First-principles data

Co(CO)(NO)(PH₃)⁻ + CO⁺ ion-pair channel of gas-phase Co(CO)₂(NO)(PH₃) under electron impact | CCSD(T)//ωB97X-D3(BJ) (remark: not checked against measurements; some of this molecule's thresholds have a large triples correction) | 0 K thermochemical limit for the reaction 14.54 eV
a shorted capacitor of polar (Pca21) HfO2 (001) between Ti-ended TiN(111) electrodes, 10 cation planes thick, rock-salt TiN strained to fit the film, abrupt single-domain model, polarization counted from cubic fluorite | spin-polarized r2SCAN+rVV10 on geometries relaxed without spin (remark: the same calculation in r2SCAN+rVV10 missed its lab check; includes any change in the interface's bonding) | n-type Schottky barrier for P away from the electrode relative to P toward it -0.09 eV
w-aluminum nitride, Zn-vacancy pair (Zn_Al–V_Al), net magnetization 2 μB (q = 0), 3 μB (q = -1) | HSE06 (remark: the spin is unsure; may be a broken-symmetry spin state; such barriers missed their lab check, and real ones can be far lower) | classical hole capture barrier at charge -1 from the configuration coordinate diagram 0.43 eV | non-radiative hole-capture barrier by Marcus theory, starting from charge state -1 0.53 eV
Ga-Zn-O in the amorphous phase (Ga:Zn at. ratio 1:1), O atom (bonded to 2 Ga and 2 Zn; to 2 Ga and 1 Zn without the defect; 2.50 Å from the defect) at an O vacancy with one H 2.2 Å away (charge -1; as H on metal; the missing O was bonded to 1 Ga and 3 Zn; the metals nearest to the vacant site are Ga at 1.5 Å, Zn at 1.7 Å, Zn at 1.8 Å, Zn at 2.0 Å and Ga at 3.3 Å) | LAK on r2SCAN geometries (remark: such values missed their lab check; a learned potential made the glass; metals trap two of the electrons) | ¹⁷O quadrupole coupling C_Q (eQV_zz/h) 4.56 MHz
trigonal Ni₂Al₃ (space group P3̄m1), Mo diffusion via vacancies, on the Ni sublattice, in a pair with one Ni vacancy | r2SCAN (remark: this method missed its lab check; an upper bound) | activation energy of diffusion at a fixed vacancy concentration 1.60 eV
Sn on the Si site at the (011) twin boundary in MnP-type NiSi, solute swapped for a Si atom 0.9 Å from the plane of the boundary, one per 0.66 nm² of boundary area | r2SCAN (remark: not checked against measurements) | segregation energy relative to a substitutional site in bulk NiSi (negative = favorable segregation) -0.15 eV
first activated complex formed as HF splits the silicon–germanium bond of Si(OH)F₂-GeH₃ (a cluster mimicking SiGe) in aqueous solution, 3 further explicit waters, etchant at 1 mol/L, associative path; at this point: Si-F forms and 2 H transfers | B3LYP-D4/C-PCM | length of the Si–Ge bond to the leaving group 2.372 Å | imag. freq. (abs. value) 204 cm^-1 | Si···F distance for the bond being formed 2.286 Å | attack angle relative to the bond to the leaving group 79 degrees
4H-silicon carbide, Be-O pair (Be_Si–Oᵢ), 4H polytype, charge -1, spin 1/2, on the quasi-cubic site of Si, about Cs symmetry, nucleus: Be with 1 O at 1.78 Å and 3 C at 1.82 to 1.92 Å, part of the defect, 2.47 Å from the atom with the most spin | HSE06 | ⁹Be hyperfine tensor principal value of least absolute size -0.32 MHz | intermediate-magnitude principal ⁹Be hyperfine value -0.83 MHz | ⁹Be hyperfine eigenvalue with the largest magnitude -2.46 MHz